{"compound": "La2SiTe", "space_group": "P4/mmm", "method": "HSE06 hybrid DFT", "calculated E_gap [eV]": 0.00}
{"compound": "RbCd3C4O12", "space_group": "R32", "method": "r2SCAN meta-GGA", "calculated E_gap [eV]": 0.00}
{"compound": "LaFr3F6", "space_group": "C2/m", "method": "HSE06 hybrid DFT", "calculated E_gap [eV]": 7.06}
{"compound": "Y3GaC3", "space_group": "Pmma", "method": "HSE06 hybrid DFT", "calculated E_gap [eV]": 0.00}